Calculated properties

crystal	symmetry	case	theory	remark	result
GaO	P41212	holes	HSE06+SOC	The holes are so heavy that they may hop rather than move in bands, which the calculation assumes	largest ratio of power factor to scattering time at 300 K 18 ×10¹⁰ W/(m K² s); largest ratio of power factor to scattering time at 600 K 23 ×10¹⁰ W/(m K² s); largest ratio of power factor to scattering time at 900 K 24 ×10¹⁰ W/(m K² s)
monoclinic Ba₅SrTe₆	C2/m, monoclinic	holes	r²SCAN+SOC	-	absolute Seebeck coefficient S(T = 600 K) at doping level N = 1e+18 cm⁻³ 581 μV/K; absolute Seebeck coefficient S(T = 600 K) at doping level N = 1e+19 cm⁻³ 384 μV/K; absolute Seebeck coefficient S(T = 600 K) at doping level N = 1e+20 cm⁻³ 198 μV/K; absolute Seebeck coefficient S(T = 600 K) at doping level N = 1e+21 cm⁻³ 78 μV/K
spinel silicon nitride	-	at a temperature of 600 K	r²SCAN	-	3rd-order/2nd-order force ratio in percent for thermal displacements with classical statistics 13; percentage contribution of four-phonon processes to the scattering of heat-carrying phonons 4; tunnelling contribution as a percentage of thermal conductivity 3
hexagonal YNi₅	P6/mmm, hexagonal	-	r²SCAN	-	√⟨u_c²⟩ of Y at 298 K 0.093 Å; √⟨u_⊥c²⟩ of Y at 298 K 0.074 Å; √⟨u_c²⟩ of Ni at 298 K 0.064 Å; √⟨u_⊥c²⟩ of Ni at 298 K 0.078 Å
rhombohedral La₂MgGeO₆	R3̄, rhombohedral	holes	HSE06+SOC	-	absolute Seebeck coefficient S(T = 900 K) at doping level N = 1e+18 cm⁻³ 859 μV/K; absolute Seebeck coefficient S(T = 900 K) at doping level N = 1e+19 cm⁻³ 661 μV/K; absolute Seebeck coefficient S(T = 900 K) at doping level N = 1e+20 cm⁻³ 463 μV/K; absolute Seebeck coefficient S(T = 900 K) at doping level N = 1e+21 cm⁻³ 264 μV/K
orthorhombic KCuZrS₃	Cmcm, orthorhombic	at a temperature of 300 K	r²SCAN	-	median vg (heat carriers, lowest-κ direction) 1.7 km/s; median relaxation time τ of the heat carriers in the most thermally resistive direction 12 ps
orthorhombic strontium dialuminate (SrAl₄O₇)	Pmn2₁, orthorhombic	-	r²SCAN	-	average self-force constant of Sr 66 N/m; average self-force constant of Al 476 N/m; average self-force constant of O 296 N/m
H-type lanthanum disilicate	-	electrons	r²SCAN+SOC	The electrons are so heavy that they may hop rather than move in bands, which the calculation assumes	absolute Seebeck coefficient S(T = 600 K) at doping level N = 1e+18 cm⁻³ -900 μV/K; absolute Seebeck coefficient S(T = 600 K) at doping level N = 1e+19 cm⁻³ -702 μV/K; absolute Seebeck coefficient S(T = 600 K) at doping level N = 1e+20 cm⁻³ -504 μV/K; absolute Seebeck coefficient S(T = 600 K) at doping level N = 1e+21 cm⁻³ -304 μV/K
tetragonal Zn₂GeS₄	I4̄2m, tetragonal	electrons	HSE06+SOC	-	largest ratio of power factor to scattering time at 300 K 9.7 ×10¹⁰ W/(m K² s); largest ratio of power factor to scattering time at 600 K 27 ×10¹⁰ W/(m K² s); largest ratio of power factor to scattering time at 900 K 41 ×10¹⁰ W/(m K² s)
tetragonal RbAl(NH₂)₄	P4/n, tetragonal	-	r²SCAN+rVV10	-	vibrational free energy at 50 K 206 meV per atom; vibrational free energy at 100 K 204 meV per atom; vibrational free energy at 200 K 197 meV per atom; vibrational free energy at 298 K 184 meV per atom; vibrational free energy at 600 K 122 meV per atom; vibrational free energy at 1000 K 0.0 meV per atom
monoclinic ZnIn₂TeS₃	P2/m, monoclinic	-	r²SCAN+rVV10	-	average self-force constant of Zn 99 N/m; average self-force constant of In 132 N/m; average self-force constant of Te 123 N/m; average self-force constant of S 122 N/m
monoclinic CdGeAsP	Cc, monoclinic	-	r²SCAN	signs depend on the cell's orientation	piezoelectric constant d11 -0.7 pC/N; piezoelectric constant d12 0.0 pC/N; piezoelectric constant d13 0.3 pC/N; piezoelectric constant d15 -2.0 pC/N; piezoelectric constant d24 2.2 pC/N; piezoelectric constant d26 1.5 pC/N
namansilite (NaMnSi₂O₆)	-	-	r²SCAN+U and HSE06	-	vibrational frequency with the highest IR intensity 982 1/cm; maximum IR mode intensity 1781 km/mol; total infrared intensity 8447 km/mol; maximum polar-mode LO frequency ωLO 1152 1/cm
monoclinic NaZn(CO₃)(OH)	Pc, monoclinic	-	r²SCAN	signs depend on the cell's orientation	linear electro-optic coefficient r31 0.40 pm/V; linear electro-optic coefficient r51 0.32 pm/V; linear electro-optic coefficient r11 -0.25 pm/V; linear electro-optic coefficient r53 0.22 pm/V
cubic ordered Mg₀.₇₅Cd₀.₂₅S	P4̄3m, cubic	-	r²SCAN	signs depend on the cell's orientation	piezo constant e14 0.30 C/m2
orthorhombic In₂Ga₃As₃S₃	Pmm2, orthorhombic	-	r²SCAN+SOC	-	intrinsic carrier conc. (T = 900 K) 1.4e+16 cm^-3